[harmonic transition-state theory on r2SCAN+rVV10//rev-vdW-DF2] the reaction Ir(C2H4)2(Cp)* → Ir(cyclo[CCHCHCHCH])(C2H4)2* + H* on Ir(211) precovered with 7.7 O per nm², 1.82 nm² cell (remark: the same calculation in rev-vdW-DF2 missed its lab check on clean surfaces' barriers; may be too fast, as any rise to the separated fragments isn't counted): lg(k_fwd/s⁻¹) at 200 °C = 6.0, lg(k_fwd/s⁻¹) at 300 °C = 7.1, lg(k_fwd/s⁻¹) at 400 °C = 7.9
[harmonic transition-state theory on optB88-vdW//rev-vdW-DF2] loss of the cyclic C(CHCH3)CHCHCHCH ligand from adsorbed Ni(cyclo-C(CHCH3)CHCHCHCH) to the Ni(111) surface, leaving Ni* (remark: the same calculation in rev-vdW-DF2 missed its lab check on barriers; an adsorbate's ring lies on the surface, and has nearly left its metal): lg(k_fwd/s⁻¹) at 200 °C = 9.0, lg(k_fwd/s⁻¹) at 300 °C = 9.6, lg(k_fwd/s⁻¹) at 400 °C = 10.0
[harmonic transition-state theory on optB88-vdW//rev-vdW-DF2] elementary step RhF6* → RhF5* + F* on H-covered Rh(111) with 9.9 preadsorbed H atoms per nm², 1.01 nm² cell (remark: the same calculation in rev-vdW-DF2 missed its lab check on clean surfaces' barriers; may be too fast, as any rise to the separated fragments isn't counted): lg(k_fwd/s⁻¹) at 200 °C = 6.1, lg(k_fwd/s⁻¹) at 300 °C = 7.3, lg(k_fwd/s⁻¹) at 400 °C = 8.2
[harmonic transition-state theory on optB88-vdW//rev-vdW-DF2] formation of HiPr-amd* and OOH* from iPr-amd* and H2O2* on the Co(0001) facet, HiPr-amd: N,N'-diisopropylacetamidine, iPr-amd: N,N'-diisopropylacetamidinate (remark: the same calculation in rev-vdW-DF2 missed its lab check on barriers; the path may rise further; only an estimate, as no saddle converged; a reactant or product has no intact minimum; further bonds break past the saddle): log10 of the forward reaction rate per site in s⁻¹ at unit coverages and 200 °C = 8.0, log10 of the forward reaction rate per site in s⁻¹ at unit coverages and 300 °C = 8.5, log10 of the forward reaction rate per site in s⁻¹ at unit coverages and 400 °C = 8.8